Calculated properties

compound & space group & case & theory & result \\
\hline
Ru$_{3}$Ge & I-4, no. 82 & - & DFT (r2SCAN) & ΔH$_{f}$ 0.05 eV/atom \\
SrB$_{2}$O$_{3}$(OH)$_{2}$ & P2/c, no. 13 & - & r2SCAN+rVV10 & mass per unit volume 3.57 g/cc; signed distance to the hull of all other phases (positive above) -7 meV/atom; energy of cohesion 5.77 eV/atom \\
Mn$_{4}$VO$_{5}$ & I4/m, no. 87 & start: r²SCAN+U & spin-polarised G₀W₀@r2SCAN+U (with PBEsol+U's spin-orbit coupling added) & G0W0(r2SCAN+U) quasiparticle gap including SOC 1.58 eV; spin splitting of the conduction band edge (G0W0 on r2SCAN+U with SOC) 0.00 eV; energy of the lowest empty d state above the CBM (G0W0 on r2SCAN+U, with SOC) 1.86 eV \\
Nb$_{3}$P$_{4}$ & P2$_{1}$/c, no. 14 & - & r2SCAN+rVV10 & mass per unit volume 5.99 g/cc; signed distance to the hull of all other phases (positive above) 114 meV/atom; energy of cohesion 5.80 eV/atom; Fermi-level density of states 0.25 per eV per atom \\
Na$_{4}$RuO$_{4}$ & I4/m, no. 87 & - & DFT (r2SCAN) & ΔH$_{f}$ -1.44 eV/atom \\
Co$_{2}$Sb$_{2}$Se$_{5}$ & P2$_{1}$/m, no. 11 & - & r2SCAN+rVV10 & site magnetic moment (max.) 1.90 Bohr magnetons; J$_{s}$ 0.00 T; E(lowest non-FM order) − E(FM) -102 meV per magnetic atom \\
CrNb15O13 & P4/mmm & - & r2SCAN+DMFT at 600 K & magnetic-ion PDOS normalized to the total DOS at the poorer DMFT gap edge (0 when the gap is absent or determined by a wide band) 0.00 % \\
VO & P63/mmc & double counting: following, kelvin: 600 & r2SCAN+DMFT at 600 K & magnetic-ion PDOS normalized to the total DOS at the poorer DMFT gap edge (0 when the gap is absent or determined by a wide band) 93 % \\
Rb$_{2}$BiCu$_{3}$F$_{11}$ & Cm, no. 8 & - & r2SCAN+U & ΔH$_{f}$ -2.31 eV/atom \\
AgBi2SbO6 & R3 & - & r2SCAN+rVV10 & ΔH$_{f}$ -1.25 eV/atom \\
AcTiO$_{3}$ & Pnma, no. 62 & u: 3.7, j: 0.41, bands: r2scan, kelvin: 600 & r2SCAN+DMFT on the frontier bands at 600 K with U = 3.7 eV and J = 0.41 eV, paramagnetic & long-lived local moment along one axis from paramagnetic DMFT on the frontier bands 1 Bohr magnetons \\
Cr$_{2}$SnBi$_{4}$ & P4/mbm, no. 127 & - & r2SCAN+rVV10 & net spin moment 0.00 μB/atom \\